We ran Boltzmann equation in r²SCAN on TaBO4 (space group I41/amd) (temperature: 300) and found that its isotropic average of the lattice thermal conductivity at 300 K at the r2SCAN level is 46.1 W/m-K, its lattice thermal conductivity along the least conductive direction at 300 K (BTE, r2SCAN) is 43.19 W/m-K, its lattice thermal conductivity anisotropy ratio κ_max/κ_min at 300 K (BTE, r2SCAN) is 1.20, its r2SCAN Boltzmann-equation mean phonon linewidth relative to frequency at 300 K is 0.6 % and its relative coherence contribution to the lattice thermal conductivity at 300 K (BTE, r2SCAN) is 1 %. We ran Boltzmann equation in r²SCAN on B2 Ba1 Hf1 O6 (space group R-3) (temperature: 300) and found that its isotropic average of the lattice thermal conductivity at 300 K at the r2SCAN level is 2.07 W/m-K. When Lu1 O6 Sc2 Y1 (space group Pmc21) (temperature: 300) is calculated with Boltzmann equation in r²SCAN, the isotropic average of the lattice thermal conductivity at 300 K at the r2SCAN level is 2.1 W/m-K. When Pt1 S1 Si1 (space group Pbca) is calculated with Boltzmann equation in r²SCAN, the isotropic average of the lattice thermal conductivity at 300 K at the r2SCAN level is 25.4 W/m-K, the lattice thermal conductivity anisotropy ratio κ_max/κ_min at 300 K (BTE, r2SCAN) is 1.85 and the lattice thermal conductivity along the least conductive direction at 300 K (BTE, r2SCAN) is 16.50 W/m-K.